Simulation summary

Formula; Symmetry; Theory; Maximum ρλ over the transport axes [×10⁻¹⁶ Ω m²]
WCoP8; P-31c; r2SCAN meta-GGA; 35.8
La6Sb2Te3S; C2/m; r²SCAN+rVV10; 58.0